DFT results

ordered Ta0.75Nb0.25S2, nanosheet, in-plane strain: +1%, biaxial by PET-MAD-S 1.6 (machine-learned potential) → total energy per atom referenced to zero strain 2.443 meV atom⁻¹, mean in-plane stress (σxx + σyy)/2 (negative in compression) 1.196 N/m